Computed values

1. TiMo3N4 [P-6m2, hexagonal]: Meep, on r²SCAN pass-axis transmittance of the wire grid at 365 nm 58 %
2. Hf2TaPt6 [Cmcm, orthorhombic]: Meep, on r²SCAN pass-axis transmittance of the wire grid at 365 nm 58 %
3. Sr3In4Ga2As6 [P63mc, hexagonal]: Meep, on r²SCAN with the gap of HSE06 pass-axis transmittance of the wire grid at 365 nm 58 %
4. SrInGaAs2 [P63mc, hexagonal], gap: HSE06, wavelength: 365, period: 100, width: 30, height: 150: an index that was given by hand (remark: with an index that was given by hand) pass-axis transmittance of the wire grid at 365 nm 58 %, real part of the film's complex refractive index at 365 nm 4.01, 365 nm k value of the film 2.47
5. W2CuAl5 [P-4m2], gap: HSE06, wavelength: 365, period: 100, width: 30, height: 150: an index that was given by hand (remark: with an index that was given by hand) pass-axis transmittance of the wire grid at 365 nm 58 %, real part of the film's complex refractive index at 365 nm 4.00, 365 nm k value of the film 2.50
6. Ag6PbSnGe6Si2P12 [Cm, monoclinic]: Meep, on r²SCAN with the gap of HSE06 pass-axis transmittance of the wire grid at 365 nm 58 %
7. RhSbAs [P21/c, monoclinic], gap: HSE06, wavelength: 365, period: 100, width: 30, height: 150: an index that was given by hand (remark: with an index that was given by hand) pass-axis transmittance of the wire grid at 365 nm 58 %, real part of the film's complex refractive index at 365 nm 4.02, 365 nm k value of the film 2.49
8. FeCoBe8AlSi [R3m, rhombohedral], gap: HSE06, wavelength: 365, period: 100, width: 30, height: 150: an index that was given by hand (remark: with an index that was given by hand) pass-axis transmittance of the wire grid at 365 nm 58 %, real part of the film's complex refractive index at 365 nm 4.03, 365 nm k value of the film 2.47